We ran DFT-PBEsol on the band of the antisymmetric Hf-Cl stretch of Cl bonded to Hf (one mode per cell) at the reacting site before the step O-HfCl3* + H2Se → O-HfCl2(SeH)* + HCl (earlier: HfCl4 binds at O-H and loses Cl as HCl) on low-cristobalite SiO2(101) (single-silanol coverage: 4.9 nm⁻²) (1.6 nm² cell) and found that its ⟨d⟩ of the stretching bonds is 2.369 Å.